formula; space group; functional; ratio of the middle to the lowest plasma frequency
trigonal K2Lu3Zn6Ge4; P-3m1, #164; DFT (PBEsol); 10.5
rhombohedral Hf5H3; R-3m, #166; r2SCAN meta-GGA; 5.9